Simulation summary

monoclinic La₄TiPS₂ (space group No. 10) by DFT-LDA => magnetic moment 0.33 μ_B/atom
CrVZrN3 (space group P3m1) by PBEsol+SOC => magnetic moment 0.37 μ_B/atom
Ni3IrPt4 (space group I4/mmm) by GGA-PBEsol => magnetic moment 0.36 μ_B/atom
tetragonal Cd₄MnS₄Se (space group No. 82), ferromagnetic (001) sheets with alternating magnetization by GGA-PBEsol => magnetic moment 0.00 μ_B/atom
monoclinic Ni₂Cu₃Pt₃Al₂ (space group No. 6) by r2SCAN+rVV10 => magnetic moment 0.16 μ_B/atom
cubic V₂Ti₂O₇ (space group No. 227), at the lattice parameters of Al₂Ti₂O₇ by r²SCAN => magnetic moment 0.36 μ_B/atom
cubic Mn₆FeInO₂ (space group No. 225) by MVS => magnetic moment 2.60 μ_B/atom
orthorhombic V₂Cu₃Ni₃ (space group No. 47), ε_[010] = +3.6%, uniaxial by r²SCAN => magnetic moment 0.63 μ_B/atom
monoclinic Na₂AuCoO₄ (space group No. 6), (100) biaxial strain, ε = +2% by PBEsol+U => magnetic moment 0.00 μ_B/atom
MnTe (space group P4/nmm) by r2SCAN-L (remark: not the ground state) => magnetic moment 1.14 μ_B/atom
tetragonal Fe₇Pb (space group No. 139) by GGA-PBEsol => magnetic moment 2.03 μ_B/atom
LuCoF5 (space group C2/c) by GAM => magnetic moment 0.43 μ_B/atom
tetragonal KNaMnH₆ (space group No. 129) by AM05 => magnetic moment 0.33 μ_B/atom
orthorhombic Rh₃Co₁₃ (space group No. 35), (010)-plane biaxial strain: +2%, cell clamped out of plane by GGA-PBEsol => magnetic moment 1.42 μ_B/atom
rhombohedral GaCoF₆ (space group No. 148), ε_[0001] = -0.75%, uniaxial by GGA-PBEsol => magnetic moment 0.50 μ_B/atom
orthorhombic BaCoBi₂ (space group No. 63) by optPBE-vdW => magnetic moment 0.08 μ_B/atom
trigonal CaScMn₂Ge₂ (space group No. 164) by GGA-PBEsol => magnetic moment 1.04 μ_B/atom
monoclinic CoSnBiSb (space group No. 6) by r²SCAN => magnetic moment 0.46 μ_B/atom
MgMnCl4 (space group P2/m) by r²SCAN => magnetic moment 0.83 μ_B/atom
CuMn2InTe4 (space group I-42m) by MS-PBEl => magnetic moment 0.00 μ_B/atom
tetragonal Nb₃Fe (space group No. 123) by AM05 => magnetic moment 0.12 μ_B/atom
CoPt5 (space group C2/m), at 16 GPa by LDA+SOC => magnetic moment 0.46 μ_B/atom
tetragonal FeSnNi₆ (space group No. 123) by GGA-PBEsol => magnetic moment 0.61 μ_B/atom
monoclinic MnFeCo₃PtNi₂ (space group No. 10), (001) biaxial strain, ε = +1.2% by GGA-PBEsol => magnetic moment 1.49 μ_B/atom
cubic K₂NaFeBr₆ (space group No. 225) by mBEEF (remark: not the ground state) => magnetic moment 0.50 μ_B/atom
rhombohedral Fe₄CoIn₂ (space group No. 166), uniaxial [0001] strain of +1.5%, laterally clamped by r²SCAN => magnetic moment 1.64 μ_B/atom
tetragonal Hf₂MnFeIr₂Al₂ (space group No. 115) by GGA-PBEsol => magnetic moment 0.12 μ_B/atom
TaMn2B4 (space group Immm) by r²SCAN => magnetic moment 0.62 μ_B/atom
ZrIrCo4 (space group F-43m), +1.5% uniaxial strain along [001], other dimensions held by OFR2 => magnetic moment 1.04 μ_B/atom
BaMoCl6 (space group R-3) by GGA-PBEsol => magnetic moment 0.25 μ_B/atom
CsMnC3N3 (space group Fm-3m), -1.5% uniaxial strain along [111] by GGA-PBEsol => magnetic moment 0.12 μ_B/atom
Mn4Pt2CuAg (space group C222) by GGA-PBEsol => magnetic moment 0.03 μ_B/atom